rock salt MgO, gold-on-magnesium substitution, charge 0, spin 1/2, about D4h symmetry, nucleus: O with 5 Mg at 1.93 to 2.10 Å and 1 Au at 2.36 Å, 2.36 Å from the atom with the most spin, mean of 2 alike by DD-PBE0 on HSE06 geometries → isotropic ¹⁷O hyperfine coupling a 11.6 MHz, axial ¹⁷O hyperfine coupling b (A∥ = a + 2b) 1.32 MHz, quadrupole coupling eQVzz/h of ¹⁷O 0.14 MHz, net spin on the atom (in its Voronoi cell) -0.014 electrons
HfZrO4 (Pc), F on O's site next to Ga on Hf's site, polar orthorhombic phase, Hf and Zr in alternate (001) planes, charge -1, spin 1/2, on the O site with 2 Hf and 1 Zr at a mean 2.11 Å, about C1 symmetry, nucleus: O with 2 Zr at 2.07 to 2.14 Å and 1 Hf at 2.10 Å, 2.77 Å from the atom with the most spin by PBEsol on HSE06 geometries (remark: this charge is never the stable one) → isotropic ¹⁷O hyperfine coupling a -33.8 MHz, axial ¹⁷O hyperfine coupling b (A∥ = a + 2b) -3.24 MHz, quadrupole coupling eQVzz/h of ¹⁷O 1.02 MHz, net spin on the atom (in its Voronoi cell) 0.045 electrons
corundum (Al2O3), defect pair of a native oxygen interstitial and a hafnium-on-aluminum substitution, charge +2, spin 1/2, about C1 symmetry, nucleus: O with 3 Al at 1.86 to 2.01 Å and 1 Hf at 1.99 Å, 2.37 Å from the atom with the most spin by r2SCAN on HSE06 geometries (remark: in a test radical the isotropic part was over 25% off the all-electron value) → isotropic ¹⁷O hyperfine coupling a -4.41 MHz, axial ¹⁷O hyperfine coupling b (A∥ = a + 2b) -6.01 MHz
monoclinic HfO2 (P2_1/c, #14), defect pair of nitrogen at an interstitial site and a silicon-on-hafnium substitution, charge +2, spin 1/2, about C1 symmetry, nucleus: O with 1 Si at 1.64 Å and 2 Hf at 2.08 to 2.15 Å, 2.68 Å from the atom with the most spin by DD-PBE0 on HSE06 geometries → isotropic ¹⁷O hyperfine coupling a -3.76 MHz, axial ¹⁷O hyperfine coupling b (A∥ = a + 2b) -2.46 MHz, quadrupole coupling eQVzz/h of ¹⁷O -3.29 MHz, net spin on the atom (in its Voronoi cell) 0.013 electrons
tetragonal SrTiO3 (I4/mcm), Ru on Ti's site, charge +2, spin 1, about C1 symmetry, nucleus: O with 1 Ru at 1.91 Å, 1 Ti at 2.09 Å and 3 Sr at 2.75 to 2.79 Å, 1.91 Å from the atom with the most spin by HSE06 (remark: some of the distortion may be the host's own) → isotropic ¹⁷O hyperfine coupling a -5.92 MHz, axial ¹⁷O hyperfine coupling b (A∥ = a + 2b) 7.66 MHz, quadrupole coupling eQVzz/h of ¹⁷O -5.08 MHz, field-gradient asymmetry η 0.02, net spin on the atom (in its Voronoi cell) 0.178 electrons, net s spin on the atom (in its PAW sphere) 0.003 electrons
beta-Ga2O3 (C2/m, #12), defect pair of a sulfur-on-oxygen substitution and a lithium-on-gallium substitution, charge +1, spin 1/2, on the Ga site with 4 O at a mean 1.84 Å and the O site with 3 Ga at a mean 1.91 Å, about C1 symmetry, nucleus: O with 1 Li at 1.79 Å and 2 Ga at 1.79 to 1.84 Å, 2.78 Å from the atom with the most spin by r2SCAN on HSE06 geometries (remark: this charge is never the stable one; in a test radical the isotropic part was over 25% off the all-electron value) → isotropic ¹⁷O hyperfine coupling a -11.5 MHz, axial ¹⁷O hyperfine coupling b (A∥ = a + 2b) -7.40 MHz
InGaZnO4 (P2/m, #10), defect pair of antisite zinc on the gallium sublattice and a lithium-on-zinc substitution, Ga and Zn ordered in rows, charge -1, spin 1/2, about C1 symmetry, nucleus: O with 1 Li at 1.95 Å and 2 Zn at 1.97 to 2.01 Å, with the most spin by HSE06 → isotropic ¹⁷O hyperfine coupling a -49.1 MHz, axial ¹⁷O hyperfine coupling b (A∥ = a + 2b) -130 MHz, quadrupole coupling eQVzz/h of ¹⁷O -15.0 MHz, field-gradient asymmetry η 0.22, net spin on the atom (in its Voronoi cell) 0.877 electrons, net s spin on the atom (in its PAW sphere) 0.013 electrons
cubic Y2O3 (Ia-3), Al on Y's site next to Ge on Y's site, charge 0, spin 1/2, on the Y site with 6 O at a mean 2.28 Å and the Y site with 6 O at a mean 2.28 Å, about C1 symmetry, nucleus: O with 1 Ge at 1.82 Å and 2 Y at 2.25 to 2.32 Å, 1.82 Å from the atom with the most spin by PBEsol on HSE06 geometries (remark: this charge is never the stable one) → isotropic ¹⁷O hyperfine coupling a -41.3 MHz, axial ¹⁷O hyperfine coupling b (A∥ = a + 2b) -13.7 MHz, quadrupole coupling eQVzz/h of ¹⁷O -5.05 MHz, net spin on the atom (in its Voronoi cell) 0.090 electrons
monoclinic ZrO2, defect pair of a silicon-on-zirconium substitution and a magnesium-on-zirconium substitution, charge -1, spin 1/2, about C1 symmetry, nucleus: O with 3 Zr at 2.06 to 2.18 Å, 2.51 Å from the atom with the most spin by PBEsol on HSE06 geometries (remark: this charge is never the stable one) → isotropic ¹⁷O hyperfine coupling a -12.4 MHz, axial ¹⁷O hyperfine coupling b (A∥ = a + 2b) -20.8 MHz, net spin on the atom (in its Voronoi cell) 0.134 electrons
quartz (SiO2) (P3_221, #154), defect pair of copper at an interstitial site and a carbon-on-oxygen substitution, charge +2, spin 1/2, about C1 symmetry, nucleus: O with 2 Si at 1.68 to 1.69 Å and 1 Cu at 1.86 Å, 2.54 Å from the atom with the most spin by DD-PBE0 on HSE06 geometries (remark: may be spin-contaminated) → isotropic ¹⁷O hyperfine coupling a 24.7 MHz, axial ¹⁷O hyperfine coupling b (A∥ = a + 2b) 5.59 MHz, quadrupole coupling eQVzz/h of ¹⁷O 5.40 MHz, net spin on the atom (in its Voronoi cell) -0.015 electrons
quartz-type GeO2, defect pair of an oxygen vacancy and a fluorine-on-oxygen substitution, charge 0, spin 1/2, about C1 symmetry, nucleus: O with 2 Ge at 1.73 to 1.79 Å, 1.79 Å from the atom with the most spin by r2SCAN on HSE06 geometries (remark: this charge is never the stable one; in a test radical the isotropic part was over 25% off the all-electron value) → isotropic ¹⁷O hyperfine coupling a -62.3 MHz, axial ¹⁷O hyperfine coupling b (A∥ = a + 2b) -8.96 MHz
rutile SnO2 (P42/mnm), Os on Sn's site, charge +3, spin 1/2, about D2h symmetry, nucleus: O with 1 Os at 1.85 Å and 2 Sn at 2.26 to 2.27 Å, 1.85 Å from the atom with the most spin, mean of 2 alike by PBEsol on HSE06 geometries → isotropic ¹⁷O hyperfine coupling a 0.24 MHz, axial ¹⁷O hyperfine coupling b (A∥ = a + 2b) 1.36 MHz, quadrupole coupling eQVzz/h of ¹⁷O -2.29 MHz, net spin on the atom (in its Voronoi cell) -0.010 electrons
rutile (TiO2), manganese-on-titanium substitution, charge -2, spin 5/2, about D2h symmetry, nucleus: O with 2 Ti at 1.85 to 1.88 Å and 1 Mn at 2.11 Å, 2.11 Å from the atom with the most spin, mean of 4 alike by DD-PBE0 on HSE06 geometries → isotropic ¹⁷O hyperfine coupling a -6.80 MHz, axial ¹⁷O hyperfine coupling b (A∥ = a + 2b) -0.74 MHz, quadrupole coupling eQVzz/h of ¹⁷O 1.23 MHz, net spin on the atom (in its Voronoi cell) 0.038 electrons
HfSiO4 (I4_1/amd, #141), defect pair of a fluorine-on-oxygen substitution and an aluminum-on-silicon substitution, charge +1, spin 1/2, about C1 symmetry, nucleus: O with 1 Si at 1.63 Å and 2 Hf at 2.11 to 2.32 Å, 2.79 Å from the atom with the most spin by r2SCAN on HSE06 geometries (remark: in a test radical the isotropic part was over 25% off the all-electron value) → isotropic ¹⁷O hyperfine coupling a -6.39 MHz, axial ¹⁷O hyperfine coupling b (A∥ = a + 2b) -7.96 MHz